H/Si(100)-(2×1) with H-Si-Si-H dimers, etch step (*Si)2(*SiH)SiF + HF(g) → (*Si)(*SiH)SiF2 + *SiH (HF breaking the Si-Si back bond; biaxially strained by -2%), 1.14 nm² cell | r2SCAN+rVV10 | change in outward dipole moment per cell from the initial surface to the transition state -0.09 e Å | Hirshfeld partial charge on the reacting fluorine in the transition state -0.13 e | Hirshfeld partial charge on the reacting hydrogen in the transition state 0.05 e | change in outward dipole moment per cell from the initial surface to the adsorbed products -0.10 e Å
α-cristobalite SiO₂(101) surface with 4.9 single silanols/nm², etch step (*O)3SiCl + HCl(g) → (*O)2SiCl2 + *OH (HCl breaking the Si-O back bond), 1.63 nm² cell | r2SCAN+rVV10 | change in outward dipole moment per cell from the initial surface to the adsorbed products -0.03 e Å